Computed values

crystal  space group  case  theory  remark  result
initially bare TiN(100), after adsorbing 8.4 Br per nm²  -  0.71 nm² cell  r2SCAN+rVV10  from a provisional projection  baseline mean ICOHP per surviving Ti–N back bond, prior to modification, surface Ti that goes on to bond 1 added Br -3.52 eV; ICOHP_avg,after of retained Ti–N back bonds for surface Ti coordinated by 1 added Br -3.06 eV
gaseous TaH3⁺  -  doublet, cation of: tantalum trihydride  ωB97X-D3(BJ)  -  vibrational zero-point energy 0.500 eV
the gas-phase ion-pair formation e⁻ + Ir(PMe3) → Ir⁻ + PMe3⁺ + e⁻  -  -  B2GP-PLYP-D3(BJ)//ωB97X-D3(BJ)  not checked against measurements  thermodynamic threshold energy at 0 K 9.20 eV
a-InGaO (In:Ga = 1:1)  -  O atom (neighbours Ga at 1.87 Å (which has 5 O), Ga at 1.89 Å (5 O), In at 2.07 Å (5 O); 3.64 Å from the defect) at an O vacancy (charge +2; the missing O was bonded to 3 In; nearest metals In at 1.9 Å, In at 2.3 Å, In at 2.4 Å, In at 3.1 Å and Ga at 3.2 Å)  r2SCAN ΔSCF  not checked against measurements; a learned potential made the glass; without the cell's charged background, about 0.2 eV higher per unit of positive charge  EB(O 1s) − ⟨EB(O 1s, defect-free film)⟩ -0.40 eV
2-atom Co cluster on the bare TiC(100) surface  -  lowest in energy among the flat-lying isomers  r2SCAN+rVV10  -  shortest Co-Co distance in the cluster 2.39 Å; min. distance to a surface carbon atom 1.82 Å; overall charge state of the cluster from Bader charge analysis 0.27 e; sum of the Hirshfeld spin moments of the cluster atoms 4.6 μ_B; cluster–substrate binding energy excluding the relaxation of the detached cluster (positive = bound) 4.92 eV
a-InGaZnO₄  -  reaction Ga-O + H2 → Ga-H + H-O of one molecule with one Ga-O bond, one site chosen for a low-lying TS, bond length 1.89 Å, attacked Ga neighbors: 5 O, leaving O neighbors: 2 Ga + 1 Zn, angles to the bond: 96°, 149°  PBE0-D3(BJ) on r2SCAN+rVV10 geometries  a learned potential made the glass  calculated zone-centre energy gap of the cell prior to the molecule's arrival 3.24 eV; calculated Γ-point band gap of the supercell in the pre-reaction complex 3.42 eV
rhombohedral BaTiO3  R3m  Al on Ti's site  r2SCAN with HSE06 band edges + a polaron self-interaction correction  a charge may not be stable; the host's gap is unsure; the carriers probably lie mostly on the host's atoms; this method missed its lab check  ε(+1/0) − Ev 0.64 eV; Ec − ε(+1/0) 3.32 eV; ε(0/−1) − Ev 0.78 eV; Ec − ε(0/−1) 3.18 eV
Si(GeH₃)₂(OH)-SiH₃/OH⁻ etch reaction (SiGe cluster model, Si-Si bond breaking, aqueous)  -  1 M etchant, 3 more waters treated explicitly, associative channel  PBE0-D3(BJ)/SMD//B3LYP-D4  this method missed its lab check; the change with temperature is unreliable  log10(k_Eyring/s⁻¹) per bond at 80 °C with 1 mol/L etchant 3.2
isolated system of one neutral manganese atom and one neutral tellurium atom  -  lowest electronic state found, head-on collision, vs. center-of-mass energy  scalar-relativistic ωB97M-V  not checked against measurements  r_min(E = 1000 eV) 0.617 Å; r_min(E = 3000 eV) 0.4402 Å
the gas-phase reaction TaF4Br → TaF3Br + F  -  -  PBE0-D3(BJ)  -  Ta-F bond distance to the departing ligand in the reactant complex 1.871 Å; Wiberg-Mayer bond order to the leaving group (total) 0.81; relaxed bond force constant k_relaxed for the bond that dissociates 447 N/m; QTAIM charge of the leaving ligand in the reactant -0.67 e; electronic bond dissociation energy without fragment relaxation 636 kJ/mol
gaseous HfCl3(StBu)  -  name: (tert-butanethiolato)trichlorohafnium  r2SCAN-D4//ωB97X-D3(BJ)  not checked against measurements  vertical IP 9.12 eV; IP_ad 8.78 eV; EA_v 0.78 eV; EA (adiabatic) 1.05 eV; vertical electron detachment energy of the anion 1.68 eV
an isolated pair of neutral Fe and Rb atoms  -  lowest electronic state found, relative to the separate atoms  scalar-relativistic Hartree-Fock  not checked against measurements  V(r = 2 Å) 5.418 eV; V(r = 2.2 Å) 3.658 eV; V(r = 2.4 Å) 2.455 eV; V(r = 2.6 Å) 1.684 eV
O monomer on Ta(110)  -  -  r2SCAN+rVV10  this method missed its lab check on barriers  minimum activation energy for surface diffusion by hopping 0.594 eV
a-InGaO (In:Ga = 1:2)  -  In atom (neighbours O at 2.08, 2.10, 2.11, 2.14 and 2.25 Å; nearest metal Ga at 2.98 Å; 4.78 Å from the defect) at an O vacancy holding two H (charge +1; as H2; the missing O was bonded to 4 Ga; nearest metals Ga at 1.9 Å, Ga at 2.2 Å, Ga at 2.3 Å, Ga at 2.3 Å and Ga at 3.3 Å)  r²SCAN  not checked against measurements; a learned potential made the glass; this method's Ga and In couplings were 30 to 70% too small in two measured radicals; the isotropic part lacks core polarization; this form is never the stable one in HSE06  isotropic hyperfine interaction with the indium-115 nucleus 110 MHz; ¹¹⁵In A-tensor principal value (smallest by absolute value) 107 MHz; middle eigenvalue of the In-115 hyperfine matrix (ordered by magnitude) 107 MHz; A_max(¹¹⁵In) (hyperfine principal value of largest magnitude) 115 MHz
fcc Rh Σ3 (11 11 1̄)/(115) [11̄0] asymmetric tilt grain boundary  -  -  RPBE  not checked against measurements; the cut leaves faces that lie above the crystal's plain ones  interfacial work of separation 3.74 J/m²
gas-phase negative ion formation via e⁻ + SnHBr → SnH⁻ + Br  -  -  B2GP-PLYP-D3(BJ)//ωB97X-D3(BJ)  not checked against measurements  thermodynamic threshold energy at 0 K 2.25 eV